{"formula": "Ti₂Sn intermetallic", "sg": "#194", "case": "(0001) surface, half a layer of Ti termination above TiSn", "xc": "r²SCAN", "surface energy σ [J/m²]": 1.63}
{"formula": "Mg2CoIr5B2", "sg": "P4/mbm", "case": "(001) surface, ending in half a plane of Mg2CoB2 over 5 Ir", "xc": "r²SCAN", "surface energy σ [J/m²]": 2.65}
{"formula": "Ge₂O₃(SO₄)", "sg": "#31", "case": "(010) surface, O (out of 3 O) termination above S, 2 O (out of 3 O) and O", "xc": "r2SCAN+rVV10", "surface energy σ [J/m²]": 0.11}
{"formula": "zirconium palladium antimonide ZrPdSb", "sg": "#62", "case": "(100) surface, Zr termination above Pd", "xc": "r²SCAN", "surface energy σ [J/m²]": 1.40}